Computed values

Compound	Case	Functional	Remark	Binding energy (positive if bound) relative to 2 separate atoms of interstitial F 5.2 Å into the amorphous Al2O3 (Fermi level at the VBM of bixbyite In2O3) [eV]	Binding energy (positive if bound) relative to 2 separate atoms of interstitial F 5.2 Å into the amorphous Al2O3 (Fermi level at mid-gap of bixbyite In2O3) [eV]	Binding energy (positive if bound) relative to 2 separate atoms of interstitial F 5.2 Å into the amorphous Al2O3 (Fermi level at the CBM of bixbyite In2O3) [eV]
complex of one oxygen vacancy and 2 additional fluorine atoms near the boundary between an amorphous Al₂O₃ film and bixbyite-phase In₂O₃(001)	at a depth of 1.9 Å in amorphous Al₂O₃ from interface 1	r2SCAN	one site in one model; includes a wider rearrangement of the stack; a lower structure may be missing; not checked against measurements	1.03	1.03	1.03